DFT results

Calculations on AgAl3 (#12) (initial space group C2/m) with MACE-MPA-0 (machine-learned potential) yield a volume of 17 Å³/atom. Calculations on AuGaS2 (#156) with GGA-PBEsol (remark: doubtful) yield a volume of 22 Å³/atom.